amorphous Ga2O3, Ga atom (bonded to 4 O; 2.43 Å from the defect) at interstitial H (charge -1; as a hydroxyl; nearest metals Ga at 2.4 Å, Ga at 2.6 Å, Ga at 3.0 Å, Ga at 3.4 Å and Ga at 3.4 Å) by DFT-r2SCAN (remark: not checked against measurements; a learned potential made the glass; metals trap two of the electrons; includes a lasting rearrangement of the glass; without the cell's charged background, about 0.2 eV higher per unit of positive charge; with the core hole its sign may differ) → initial-state Ga 1s core-level binding energy shift relative to the Ga average in the defect-free film 0.35 eV, ΔEB(Ga 1s, initial state) with respect to the same site in the defect-free cell -0.08 eV
amorphous gallium-zinc oxide (2:1 Ga:Zn), Ga atom (neighbours O at 1.94, 1.95, 1.99 and 2.06 Å; H at 1.61 Å; nearest metal Ga at 2.77 Å; 1.61 Å from the defect) at interstitial H (charge -1; as H on metal; nearest metals Ga at 1.6 Å, Zn at 2.1 Å, Ga at 2.3 Å, Ga at 2.9 Å and Ga at 3.1 Å) by DFT-r2SCAN (remark: not checked against measurements; a learned potential made the glass; usually not the lowest form at this charge; includes a lasting rearrangement of the glass; without the cell's charged background, about 0.2 eV higher per unit of positive charge; with the core hole its sign may differ) → initial-state Ga 1s core-level binding energy shift relative to the Ga average in the defect-free film -0.30 eV, ΔEB(Ga 1s, initial state) with respect to the same site in the defect-free cell -0.04 eV
amorphous phase of In-Ga-Zn-O with 1:4:1 cation stoichiometry, Ga atom (neighbours O at 1.82, 1.86, 1.87 and 1.91 Å; nearest metal In at 3.16 Å; 2.28 Å from the defect) at an O vacancy (charge +2; the missing O was bonded to 2 Ga and 1 Zn; nearest metals Zn at 2.0 Å, Ga at 2.3 Å, Ga at 2.6 Å, In at 3.0 Å and Ga at 3.7 Å) by DFT-r2SCAN (remark: not checked against measurements; a learned potential made the glass; includes a lasting rearrangement of the glass; without the cell's charged background, about 0.2 eV higher per unit of positive charge; with the core hole its sign may differ) → initial-state Ga 1s core-level binding energy shift relative to the Ga average in the defect-free film -0.28 eV, ΔEB(Ga 1s, initial state) with respect to the same site in the defect-free cell 0.22 eV
amorphous gallium-zinc oxide (5:1 Ga:Zn), Ga atom (bonded to 5 O; to 4 O without the defect; 3.62 Å from the defect) at an O vacancy holding one H (charge +1; as H on metal; the missing O was bonded to 3 Ga; nearest metals Ga at 1.7 Å, Ga at 1.8 Å, Ga at 2.6 Å, Ga at 3.3 Å and Ga at 3.4 Å) by DFT-r2SCAN (remark: not checked against measurements; a learned potential made the glass; includes a lasting rearrangement of the glass; without the cell's charged background, about 0.2 eV higher per unit of positive charge; with the core hole its sign may differ) → initial-state Ga 1s core-level binding energy shift relative to the Ga average in the defect-free film 0.27 eV, ΔEB(Ga 1s, initial state) with respect to the same site in the defect-free cell -0.08 eV
amorphous indium-gallium oxide (1:2 In:Ga), Ga atom (bonded to 5 O; 3.49 Å from the defect) at an O vacancy (charge +2; the missing O was bonded to 1 In and 2 Ga; nearest metals Ga at 2.1 Å, Ga at 2.4 Å, Ga at 2.8 Å, In at 3.2 Å and Ga at 3.4 Å) by DFT-r2SCAN (remark: not checked against measurements; a learned potential made the glass; includes a lasting rearrangement of the glass; without the cell's charged background, about 0.2 eV higher per unit of positive charge; with the core hole its sign may differ) → initial-state Ga 1s core-level binding energy shift relative to the Ga average in the defect-free film 0.37 eV, ΔEB(Ga 1s, initial state) with respect to the same site in the defect-free cell -0.01 eV
amorphous phase of In-Ga-Zn-O with 2:1:2 cation stoichiometry, Ga atom (bonded to 4 O; 2.69 Å from the defect) at an O vacancy holding one H (charge -1; as H on metal; the missing O was bonded to 1 In, 1 Ga and 1 Zn; nearest metals Ga at 1.5 Å, Zn at 1.9 Å, In at 2.0 Å, Zn at 3.4 Å and Zn at 3.7 Å) by DFT-r2SCAN (remark: not checked against measurements; a learned potential made the glass; it may ionize in a larger cell; metals trap two of the electrons, and in HSE06 such forms are almost never as stable as charge +1; without the cell's charged background, about 0.2 eV higher per unit of positive charge; with the core hole its sign may differ) → initial-state Ga 1s core-level binding energy shift relative to the Ga average in the defect-free film 0.26 eV, ΔEB(Ga 1s, initial state) with respect to the same site in the defect-free cell 0.20 eV
amorphous phase of In-Ga-Zn-O with 1:3:6 cation stoichiometry, Ga atom (with a share of the trapped electrons; neighbours O at 1.88, 1.88 and 1.95 Å; nearest metal Ga at 2.43 Å; 2.11 Å from the defect) at an O vacancy holding one H (charge -1; as H on metal; the missing O was bonded to 1 Ga and 3 Zn; nearest metals Zn at 1.9 Å, Zn at 2.0 Å, Ga at 2.1 Å, Zn at 2.7 Å and Ga at 2.8 Å) by DFT-r2SCAN (remark: not checked against measurements; a learned potential made the glass; metals trap two of the electrons, and in HSE06 such forms are almost never as stable as charge +1; without the cell's charged background, about 0.2 eV higher per unit of positive charge; with the core hole its sign may differ) → initial-state Ga 1s core-level binding energy shift relative to the Ga average in the defect-free film 0.04 eV, ΔEB(Ga 1s, initial state) with respect to the same site in the defect-free cell -0.05 eV
amorphous indium-gallium oxide (1:5 In:Ga), Ga atom (bonded to 5 O; to 4 O without the defect; 3.62 Å from the defect) at an O vacancy (charge +2; the missing O was bonded to 3 Ga; nearest metals Ga at 2.2 Å, Ga at 2.3 Å, Ga at 2.3 Å, Ga at 3.4 Å and In at 3.4 Å) by DFT-r2SCAN (remark: not checked against measurements; a learned potential made the glass; without the cell's charged background, about 0.2 eV higher per unit of positive charge; with the core hole its sign may differ) → initial-state Ga 1s core-level binding energy shift relative to the Ga average in the defect-free film 0.05 eV, ΔEB(Ga 1s, initial state) with respect to the same site in the defect-free cell 0.30 eV
amorphous phase of In-Ga-Zn-O with 1:2:1 cation stoichiometry, Ga atom (bonded to 4 O; to 5 O without the defect; 3.63 Å from the defect) at an O vacancy with one H 3.3 Å away (charge -1; as H on metal; the missing O was bonded to 2 Ga and 1 Zn; the metals nearest to the vacant site are In at 1.5 Å, Ga at 1.8 Å, Zn at 2.1 Å, In at 3.2 Å and Ga at 3.3 Å) by DFT-r2SCAN (remark: not checked against measurements; a learned potential made the glass; metals trap two of the electrons, and in HSE06 such forms are almost never as stable as charge +1; without the cell's charged background, about 0.2 eV higher per unit of positive charge; with the core hole its sign may differ) → initial-state Ga 1s core-level binding energy shift relative to the Ga average in the defect-free film -0.06 eV, ΔEB(Ga 1s, initial state) with respect to the same site in the defect-free cell -0.09 eV
amorphous phase of In-Ga-Zn-O with 2:3:1 cation stoichiometry, Ga atom (bonded to 5 O; to 4 O without the defect; 3.92 Å from the defect) at interstitial H (charge -1; as a hydroxyl; nearest metals Zn at 2.3 Å, Zn at 2.4 Å, In at 2.6 Å, Ga at 2.6 Å and Ga at 2.7 Å) by DFT-r2SCAN (remark: not checked against measurements; a learned potential made the glass; metals trap two of the electrons, and in HSE06 such forms are almost never as stable as charge +1; includes a lasting rearrangement of the glass; without the cell's charged background, about 0.2 eV higher per unit of positive charge; with the core hole its sign may differ) → initial-state Ga 1s core-level binding energy shift relative to the Ga average in the defect-free film -0.41 eV, ΔEB(Ga 1s, initial state) with respect to the same site in the defect-free cell -0.41 eV
amorphous gallium-zinc oxide (1:5 Ga:Zn), Ga atom (with a share of the trapped electrons; neighbours O at 1.91, 1.94 and 1.95 Å; nearest metal Zn at 2.42 Å; 1.6 Å from the defect) at an O vacancy with one H 2.8 Å away (charge -1; as H on metal; the missing O was bonded to 1 Ga and 2 Zn; the metals nearest to the vacant site are Zn at 1.5 Å, Ga at 1.6 Å, Zn at 1.9 Å, Zn at 3.2 Å and Zn at 3.5 Å) by DFT-r2SCAN (remark: not checked against measurements; a learned potential made the glass; metals trap two of the electrons, and in HSE06 such forms are almost never as stable as charge +1; without the cell's charged background, about 0.2 eV higher per unit of positive charge; with the core hole its sign may differ) → initial-state Ga 1s core-level binding energy shift relative to the Ga average in the defect-free film 0.29 eV, ΔEB(Ga 1s, initial state) with respect to the same site in the defect-free cell 0.28 eV
amorphous In-Ga-Zn oxide (In:Ga:Zn = 2:1:1), Ga atom (bonded to 4 O; 3.46 Å from the defect) at interstitial H (charge -1; as H on metal; nearest metals In at 1.8 Å, Ga at 1.9 Å, Ga at 2.7 Å, Ga at 3.2 Å and In at 3.2 Å) by DFT-r2SCAN (remark: not checked against measurements; a learned potential made the glass; the structure isn't a minimum in HSE06; usually not the lowest form at this charge; includes a lasting rearrangement of the glass; without the cell's charged background, about 0.2 eV higher per unit of positive charge; with the core hole its sign may differ) → initial-state Ga 1s core-level binding energy shift relative to the Ga average in the defect-free film -0.42 eV, ΔEB(Ga 1s, initial state) with respect to the same site in the defect-free cell 0.05 eV
amorphous gallium-zinc oxide (1:1 Ga:Zn), Ga atom (bonded to 4 O; 3.20 Å from the defect) at interstitial H (charge +1; as a hydroxyl; nearest metals Ga at 2.4 Å, Zn at 2.6 Å, Zn at 2.9 Å, Ga at 3.2 Å and Zn at 3.2 Å) by DFT-r2SCAN (remark: not checked against measurements; a learned potential made the glass; includes a lasting rearrangement of the glass; without the cell's charged background, about 0.2 eV higher per unit of positive charge; with the core hole its sign may differ) → initial-state Ga 1s core-level binding energy shift relative to the Ga average in the defect-free film -0.19 eV, ΔEB(Ga 1s, initial state) with respect to the same site in the defect-free cell -0.02 eV
amorphous phase of In-Ga-Zn-O with 5:1:6 cation stoichiometry, Ga atom (bonded to 4 O; 3.66 Å from the defect) at an O vacancy (charge 0; the missing O was bonded to 2 In and 2 Zn; nearest metals In at 1.8 Å, In at 1.9 Å, Zn at 2.0 Å, Zn at 2.6 Å and Ga at 3.7 Å) by DFT-r2SCAN (remark: not checked against measurements; a learned potential made the glass; with the core hole its sign may differ) → initial-state Ga 1s core-level binding energy shift relative to the Ga average in the defect-free film 0.37 eV, ΔEB(Ga 1s, initial state) with respect to the same site in the defect-free cell -0.03 eV
amorphous indium-gallium oxide (1:1 In:Ga), Ga atom (bonded to 4 O; 3.67 Å from the defect) at an O vacancy holding one H (charge -1; as H on metal; the missing O was bonded to 2 In and 1 Ga; nearest metals Ga at 1.9 Å, In at 2.3 Å, In at 2.5 Å, In at 3.6 Å and Ga at 3.7 Å) by DFT-r2SCAN (remark: not checked against measurements; a learned potential made the glass; it may ionize in a larger cell; metals trap two of the electrons, and in HSE06 such forms are almost never as stable as charge +1; without the cell's charged background, about 0.2 eV higher per unit of positive charge; with the core hole its sign may differ) → initial-state Ga 1s core-level binding energy shift relative to the Ga average in the defect-free film -0.08 eV, ΔEB(Ga 1s, initial state) with respect to the same site in the defect-free cell -0.01 eV
amorphous gallium-zinc oxide (1:2 Ga:Zn), Ga atom (bonded to 6 O; 2.79 Å from the defect) at interstitial H (charge +1; as a hydroxyl; nearest metals Ga at 2.5 Å, Zn at 2.6 Å, Zn at 2.7 Å, Ga at 2.8 Å and Zn at 3.0 Å) by DFT-r2SCAN (remark: not checked against measurements; a learned potential made the glass; includes a lasting rearrangement of the glass; without the cell's charged background, about 0.2 eV higher per unit of positive charge; with the core hole its sign may differ) → initial-state Ga 1s core-level binding energy shift relative to the Ga average in the defect-free film 0.14 eV, ΔEB(Ga 1s, initial state) with respect to the same site in the defect-free cell 0.19 eV
a-InGaZnO₄ model prepared by cooling at 3 K/ps, Ga atom (bonded to 4 O; to 5 O without the defect; 2.09 Å from the defect) at an O vacancy (charge +2; the missing O was bonded to 2 Ga and 2 Zn; nearest metals Ga at 2.1 Å, Zn at 2.2 Å, Zn at 2.3 Å, Ga at 2.4 Å and In at 3.4 Å) by DFT-r2SCAN (remark: not checked against measurements; a learned potential made the glass; without the cell's charged background, about 0.2 eV higher per unit of positive charge; with the core hole its sign may differ) → initial-state Ga 1s core-level binding energy shift relative to the Ga average in the defect-free film -0.08 eV, ΔEB(Ga 1s, initial state) with respect to the same site in the defect-free cell 0.53 eV
amorphous phase of In-Ga-Zn-O with 3:2:1 cation stoichiometry, Ga atom (bonded to 4 O; 3.77 Å from the defect) at an O vacancy (charge +2; the missing O was bonded to 1 In, 1 Ga and 1 Zn; nearest metals Ga at 2.1 Å, Zn at 2.1 Å, In at 2.2 Å, Ga at 3.1 Å and Ga at 3.3 Å) by DFT-r2SCAN (remark: not checked against measurements; a learned potential made the glass; without the cell's charged background, about 0.2 eV higher per unit of positive charge; with the core hole its sign may differ) → initial-state Ga 1s core-level binding energy shift relative to the Ga average in the defect-free film 0.24 eV, ΔEB(Ga 1s, initial state) with respect to the same site in the defect-free cell 0.08 eV